crystal, space group, system, theory, computed band-gap energy [eV]
ordered CdS0.5Se0.5, P3m1, -, HSE03, 1.45
AlInO3, R3m, "(11-20) slab, 4.9 Å thin film", DFT-PBEsol, 1.20